Task: estimate the r2SCAN+rVV10//rev-vdW-DF2 result for SiHOC(CH3)(CHC(CH3)(O))* → acac* + SiH* on Ir(100) (acac: acetylacetonate) (remark: the same calculation in rev-vdW-DF2 missed its lab check).
Answer: forward barrier Ea,fwd, referenced to the adsorbed reactant 0.30 eV

Task: estimate the rev-vdW-DF2 result for the reaction AlCl* → Al* + Cl* on Rh(100) (remark: this method missed its lab check).
Answer: forward barrier Ea,fwd, referenced to the adsorbed reactant 0.70 eV and apparent activation barrier, referenced to the gas-phase reactant -3.08 eV

Task: estimate the optB88-vdW//rev-vdW-DF2 result for CH3OH(a) → CH3O(a) + H(a) on Ru(10-15) precovered with 2.2 trimethylenemethane/nm² (1.35 nm² cell, tmm: trimethylenemethane) (remark: the same calculation in rev-vdW-DF2 missed its lab check on clean surfaces' barriers; the layer rearranges into a lower form than its reference; the layer has a lower arrangement that the search missed; counts from the reactant's rearranged layer; the top may be too high, as its layer is in a higher form than the reactant's; the search may have missed a lower arrangement of the layer).
Answer: forward barrier Ea,fwd, referenced to the adsorbed reactant 0.47 eV and reverse activation barrier from the separately adsorbed products 1.36 eV

Task: estimate the rev-vdW-DF2 result for the dissociation of adsorbed MoCl5 into adsorbed MoCl4 and Cl on NH-precovered Mo(321) (10.8 NH per nm²) (1.11 nm² surface supercell) (remark: this method missed its lab check on clean surfaces' barriers; the layer rearranges into a higher form than its reference, and a lower one may exist; the saddle has no imaginary mode on a rigid slab).
Answer: forward barrier Ea,fwd, referenced to the adsorbed reactant 0.19 eV